Calculated properties

* YBi2TaO7 (yttrium bismuth tantalum oxide) in Imma, no. 74: r2SCAN hole effective mass along a 1.9 mₑ, b-axis hole effective mass 14 mₑ, m*h,∥c 38 mₑ
* CsGaSe3 in P21/c: r²SCAN+rVV10 effective mass of holes normal to the (100) plane 1.1 mₑ, b-axis hole effective mass 1.5 mₑ, m*h,∥c 4.3 mₑ
* Sr3SbAs in Pmmn: r²SCAN+rVV10 b-axis hole effective mass 0.37 mₑ, hole effective mass along a 1.8 mₑ, m*h,∥c 9.4 mₑ
* NaNdSe2 (sodium neodymium selenide) in R-3m, no. 166: r²SCAN+rVV10 ab-plane hole mass 1.6 mₑ, m*h,∥c 0.67 mₑ
* Y3BiRu4O14 (yttrium bismuth ruthenium oxide) in R-3m, no. 166: r2SCAN ab-plane hole mass 4.6 mₑ, m*h,∥c 3.5 mₑ
* GaPO4·H2O in C2/c: r2SCAN hole mass 6° off [10−1] 1.9 mₑ, b-axis hole effective mass 3.3 mₑ, hole effective mass along [101] 4.6 mₑ
* C20H10Cl2N2 in C2/c, no. 15: r²SCAN+rVV10 effective hole mass along a direction tilted 14° from the normal to the b–c plane 2.1 mₑ, valence-band hole effective mass at an angle of 14° to c 2.3 mₑ, b-axis hole effective mass 9.9 mₑ
* C7H8CuIN2O in P-1, no. 2: r²SCAN+rVV10 hole mass 11° off [1−11] 14 mₑ, hole mass 13° off [10−1] 20 mₑ, mh* (14° from b*) 45 mₑ
* MgGeF6 (magnesium hexafluorogermanate) in P312, no. 149: r2SCAN ab-plane hole mass 13 mₑ, m*h,∥c 13 mₑ
* AcZnSbO5 in C2/c, no. 15: r2SCAN hole mass 2° off [101] 1.8 mₑ, b-axis hole effective mass 2.2 mₑ, hole mass 7° off [10−1] 4.4 mₑ
* Zn4V2O9 (zinc vanadium oxide) in P21, no. 4: r2SCAN b-axis hole effective mass 1.1 mₑ, valence-band hole effective mass at an angle of 3° to c 16 mₑ
* BaLaAuS3 (barium lanthanum gold sulfide) in Cmcm, no. 63: r²SCAN+rVV10 hole effective mass along a 0.52 mₑ, m*h,∥c 1.5 mₑ, b-axis hole effective mass 1.7 mₑ
* CsCeCl5 (cesium cerium chloride) in C2/c, no. 15: r²SCAN+rVV10 b-axis hole effective mass 4.3 mₑ, m*h,∥c 5.3 mₑ, effective mass of holes normal to the (100) plane 6.2 mₑ
* MgTi2(PO4)3 in R-3c, no. 167: r²SCAN+U ab-plane hole mass 9.9 mₑ, m*h,∥c 3.5 mₑ
* Rb3Tb2YO6 (rubidium terbium yttrium oxide) in C2/m, no. 12: r2SCAN valence-band hole effective mass at an angle of 4° to a 1.9 mₑ, b-axis hole effective mass 2.2 mₑ, hole effective mass at 4° from the normal to the ab plane 3.5 mₑ
* AtI (astatine monoiodide) in Cmcm, no. 63: r²SCAN+rVV10 m*h,∥c 0.19 mₑ, b-axis hole effective mass 0.49 mₑ, hole effective mass along a 7.8 mₑ